Simulation summary

TPSS run on Ba₂HgCu in R3m finished: density of states within about 0.2 eV of the Fermi level = 0.875 states/eV per atom, mean Fermi velocity = 3.672 10⁵ m/s
r²SCAN+rVV10 run on L12 MnNi3 in Pm-3m, +2% uniaxial strain along [001] finished: density of states within about 0.2 eV of the Fermi level = 0.490 states/eV per atom, mean Fermi velocity = 4.631 10⁵ m/s, spin polarisation near the Fermi level = -27.47 %, largest spin moment on one atom = 3.609 μB, energy relative to the unstrained cell = 2.330 meV/atom, uniaxial stress, positive in tension = 3.510 GPa; vs measured: unstrained MnNi3 (Pm-3m): ordered moment = 3.15 μB (for Mn, atomically ordered alloy, approximate value)